## Na3LiIrO4 [P-1]
r²SCAN results
volume: 13.0 Å³ per atom

## Eu$_{2}$VO$_{4}$ [I4/mmm, #139]
r²SCAN+rVV10 results
calculated band gap: 0.00 eV

## AgGa$_{3}$SiSe$_{2}$ [R3m, #160]
GGA-PBE results
net moment: 0.00 μB per atom

## CaEu(CO$_{3}$)$_{2}$ [P2$_{1}$/m, #11]
r²SCAN results
volume: 12.5 Å³ per atom

## Nb$_{2}$AlC MAX phase [P6$_{3}$/mmc, #194]
r²SCAN+rVV10 results
net moment: 0.00 μB per atom

## Na$_{2}$SnS$_{3}$ [Cc, #9]
r²SCAN results
calculated band gap: 2.41 eV

## RbTbSe2 [R-3m]
r²SCAN+rVV10 results
energy of formation: -2.04 eV per atom

## VMn$_{3}$ [Fm$\bar{3}$m, #225]
r²SCAN results
net moment: 0.18 μB per atom